Simulation summary

Within r2SCAN+SOC, tetragonal Nb5Se4 (I4/m) (shear strain of +2.25% between the [001] and [100] directions) is found to have an electronic density of states near the Fermi level (within about 0.2 eV) of 0.516 states/eV per atom.

Within r²SCAN, Ta2In3 (P4/m) is found to have an electronic density of states near the Fermi level (within about 0.2 eV) of 0.545 states/eV per atom, a Voigt–Reuss–Hill shear modulus of 47.25 GPa, a Hill-averaged Young's modulus of 126.0 GPa, a second-order elastic constant C11 of 192.1 GPa, a second-order elastic constant C12 of 98.88 GPa and a second-order elastic constant C13 of 94.30 GPa.

Within r²SCAN, TiPd2 (I4/mmm) (at 5 GPa) is found to have an electronic density of states near the Fermi level (within about 0.2 eV) of 0.634 states/eV per atom and a mean carrier speed at the Fermi energy of 3.463 10⁵ m/s.

Within TPSS, trigonal AuAgIn2 (P3m1) is found to have an electronic density of states near the Fermi level (within about 0.2 eV) of 0.410 states/eV per atom.